Computed values

crystal & symmetry & theory & result \\
\hline
SnTi₃C₂Ge₂ & P3m1, No. 156 & PET-OMAD-S (machine-learned potential) & enthalpy of formation 0.24 eV per atom \\
TaNbVSi₆ & P2, No. 3 & r²SCAN & average DOS within approximately ±0.2 eV of the Fermi level 0.395 states/eV per atom \\